compound; space group; system; theory; remark; result
4H-SiC; P6_3mc, hexagonal; S-vacancy pair (S_{C}–Vac_{Si}), in its lowest form at each charge; r2SCAN; "the spin is unsure; its two charges lie on unlike sites or axes; not checked against measurements"; "transition level above valence band (0/-1) 1.53 eV; pressure coefficient of the transition level's height above the valence band (0/-1) 2 meV/GPa; pressure coefficient of the transition level's depth below the conduction band (0/-1) 1 meV/GPa"
wurtzite GaN; P63mc; S on N's site next to a vacancy of N, net spin 0 μB at charge +2 and 1 μB at charge +1; HSE06; the pair isn't bound at some charges; "transition level above valence band (+2/+1) 2.39 eV; transition level below conduction band (+2/+1) 0.82 eV"
cubic Mg3CdTe4; P-43m, cubic; Ti at the Mg position, an ordered alloy; DD-RSH-CAM; "spin-orbit coupling matters here, and is left out; less sure for a partly filled d or f shell; this method missed its lab check"; "transition level above valence band (+1/0) 1.10 eV; transition level below conduction band (+1/0) 2.25 eV"
orthorhombic PbZrO3; Pbam, orthorhombic; K at the Pb position, on the 4h site with 8 O neighbours at a mean 2.73 Å; DD-RSH-CAM; this method missed its lab check; "transition level above valence band (+1/-1) 0.60 eV; transition level below conduction band (+1/-1) 3.83 eV"
zircon-type HfSiO4; -; N at an interstitial site; G0W0@r²SCAN + r²SCAN relaxation energies; "a lower state may be missing; a charge may not be stable; an unsure finite-size correction; the carriers may be the host's own; the host's gap may be too narrow; not converged with the cell's size; not checked against measurements"; transition level above valence band (+5/+4) 0.47 eV
an extra Sr atom in organosilicate glass (SiCOH) with one methyl group to three Si; -; mean over cells' lowest sites; DD-PBE0 on r²SCAN geometries; "not checked against measurements; the glass is a bond-switching model"; transition level above valence band (+2/0) 6.45 eV
extra Ti atom in OSG (SiCOH) in which one quarter of the bridges are CH2; -; mean over cells' lowest sites; r²SCAN+rVV10 on r²SCAN geometries; "not checked against measurements; the glass is a bond-switching model"; "transition level above valence band (+2/+1) 1.65 eV; transition level above valence band (+1/0) 3.29 eV"
c-Si; -; Pt at an interstitial site, net spin 1 μB at charge +1 and 0 μB at charge 0; HSE06; -; "transition level above valence band (+1/0) 0.03 eV; transition level below conduction band (+1/0) 1.11 eV"